Crystal  Space group  experiment  Method  Remark  Bulk modulus B0 [GPa]
Sc₂Co₂MnRuGe₄  C222  -  PBEsol  not the ground state  145
Sc₃ZnAl₂  P4/mmm  -  LDA  -  88
BaMg₄Ga₂Pb  P4/mmm  -  PBEsol  -  40
V₂MoCu  P4/mmm  -  MACE-MPA-0 (machine-learned potential)  -  183
Ga₂B₄N₃P₃  C222  -  PET-OMAD-S (machine-learned potential)  -  183
CaNiGeSi₂  I4mm  -  PET-OMat-S (machine-learned potential)  -  88
Ca₃GaO  Pm3̄m  -  LDA  -  62
NbPt₂SSe₅  P3m1  -  rVV10  -  46
Ba₃In₃Ge₂SbO₁₄  P321  -  SevenNet-l3i5+D3(BJ) (machine-learned potential)  -  82
ZrSi₂O₆  P3̄1m  -  r2SCAN  -  268
Y₄HfRu  P4/mmm  -  PBEsol  -  53
YScN₂  Cmmm  -  PBEsol  -  187
CaSO4  I41/amd  CaSO4 (anhydrite, Cmcm): bulk modulus 56.1 GPa  PBEsol  -  78
In4BPSb4  R3m  -  r2SCAN  -  52
LiLaSTe  P3m1  -  HISS  -  38
ZrW₂MoSi₈  Pmmm  -  PET-OMat-S (machine-learned potential)  -  180
Y₃Zr₃SbAs₅  Cm  -  PBEsol  -  100
Y₂ZnGa  Amm2  -  PET-MAD-S 1.6 (machine-learned potential)  -  58
BeCdSi₂As₄  I4̄  -  PET-OMAD-S (machine-learned potential)  -  71
Fe₈Co₂GaSn  I4/mmm  -  PET-OMat-S (machine-learned potential)  -  112
InSc2Zr  P4/mmm  -  PET-MAD-S 1.6 (machine-learned potential)  -  63
Sc₆N₃S₂O  C2/m  -  PBEsol  -  159
ordered Sr₀.₅Ca₀.₅AgGa  P3̄m1  -  MACE-MPA-0 (machine-learned potential)  -  35
Sr2AgSn3  Cm  -  PBEsol  -  45